Computed values

When Si: silicon with 2 B and 1 Pt added, and 1 Si removed, in charge state −2, structure 6ad469 is calculated with PBEsol, the ΔE vs. initial structure is -0.97 eV.